Computed values

Formula & Symmetry & Case & Theory & Remark & Result & measured \\
\hline
RuNiAl₂ & P4/mmm & uniaxial strain ε = -0.8% along [001] & PW91 & - & DOS within ~0.2 eV of EF 0.362 states/eV per atom; average vF 5.213 10⁵ m/s; ΔE vs. the undeformed cell 0.645 meV/atom; stress along the uniaxial loading direction (positive for tension) -2.038 GPa & - \\
TiMoSe₃Te & P3m1 & with the lattice vectors of WMoSe₃Te & PBE+D3(BJ) & - & DOS within ~0.2 eV of EF 0.349 states/eV per atom & - \\
diamond-cubic Ge & Fd-3m & - & PBEsol & - & DOS within ~0.2 eV of EF 0.018 states/eV per atom; Hill shear modulus 47.47 GPa; VRH Young's modulus 115.7 GPa; elastic stiffness constant C11 115.3 GPa; elastic stiffness constant C12 45.12 GPa; elastic stiffness constant C44 58.14 GPa & shear modulus = 54.6 GPa, Young's modulus = 133 GPa (single crystal, 298 K, whisker, along its axis), C11 = 129.2 GPa (diamond, single crystal), C12 = 48 GPa (cubic, single crystal, 298 K), C44 = 67 GPa (diamond, single crystal) \\
kagome FeSn & P6/mmm & - & PBE & not the ground state & DOS within ~0.2 eV of EF 0.802 states/eV per atom; spin polarization near EF -18.31 %; largest local magnetic moment (spin contribution) 1.980 μB & ordered moment = 1.5 μB (B35, for Fe, 77 K) \\
WTiSe₂Te₂ & P-6m2 & (0001)-plane biaxial strain: +1.5% & PBE+rVV10L & doubtful: the average over energy may be far from the value at the Fermi level itself, and can even change the other way & DOS within ~0.2 eV of EF 0.511 states/eV per atom & - \\
antiperovskite Sc₃AlC & - & - & LDA & doubtful & DOS within ~0.2 eV of EF 0.236 states/eV per atom & - \\
PdFe & Pm-3m & - & PBE & not the ground state & DOS within ~0.2 eV of EF 1.484 states/eV per atom; average vF 2.785 10⁵ m/s; spin polarization near EF -81.96 %; largest local magnetic moment (spin contribution) 3.165 μB & PdFe (CuAu type, P4/mmm): ordered moment = 2.9 μB (for Fe, ordered state) \\
ordered TiSe₀.₅S₀.₅ & Imm2 & (100)-plane biaxial strain: -0.75% & r2SCAN+SOC & doubtful & DOS within ~0.2 eV of EF 0.173 states/eV per atom & - \\
InCuO & Cmme & at 5 GPa & PBEsol & - & DOS within ~0.2 eV of EF 0.139 states/eV per atom & - \\
alpha-SnO & P4/nmm & -1.2% biaxial strain in the (001) plane & r2SCAN+rVV10 & - & DOS within ~0.2 eV of EF 0.042 states/eV per atom & - \\
TlGaBi₂ & P4/mmm & - & rev-vdW-DF2 & doubtful: the k-mesh, or the interpolation on it, may be too coarse & DOS within ~0.2 eV of EF 0.449 states/eV per atom; average vF 6.287 10⁵ m/s & - \\
Fe₂CoNi & P4/mmm & (001)-plane biaxial strain: +1% & r²SCAN & - & DOS within ~0.2 eV of EF 0.838 states/eV per atom; average vF 3.488 10⁵ m/s; spin polarization near EF -68.88 %; largest local magnetic moment (spin contribution) 3.256 μB & - \\
KBaTi₂O₆ & P4/mmm & - & WC & - & DOS within ~0.2 eV of EF 0.483 states/eV per atom & - \\
Nb₅CN₄ & R-3m & at 9 GPa & PBEsol & - & DOS within ~0.2 eV of EF 0.419 states/eV per atom & - \\
WSiC₂ & P6₃mc & - & r²SCAN & - & DOS within ~0.2 eV of EF 0.437 states/eV per atom & - \\
Sr₂HfMnO₆ & P4/mmm & - & PBE & not the ground state; doubtful & DOS within ~0.2 eV of EF 0.160 states/eV per atom; spin polarization near EF 61.03 % & - \\